Computed values

| Crystal | Case | Method | Result |
|---|---|---|---|
| clean GaAs(001)-c(4×4)β | neutral P atom on As's site, 1.28 nm² cell | r2SCAN+rVV10 | mean length of the P atom's bonds to the host (in the top atomic layer) 2.40 Å; mean length of the P atom's bonds to the host (in the second atomic layer (a fourfold site next to two anions)) 2.41 Å; mean length of the P atom's bonds to the host (in the second atomic layer (a threefold site next to one anion)) 2.36 Å; mean length of the P atom's bonds to the host (in the fourth atomic layer) 2.34 Å; mean length of the P atom's bonds to the host (in the sixth atomic layer) 2.38 Å; mean length of the P atom's bonds to the host (in the eighth atomic layer) 2.38 Å |
| clean Si(001)-(2×1) under −1.5% biaxial strain | reaction P (adatom) + Si (top layer) → P (top layer) + Si (adatom) (incorporation of an adatom), slab model with a 2.29 nm² lateral cell | r2SCAN+rVV10 | mean length of the P atom's bonds to the host (as an adatom) 2.27 Å; mean length of the P atom's bonds to the host (in the top layer) 2.30 Å |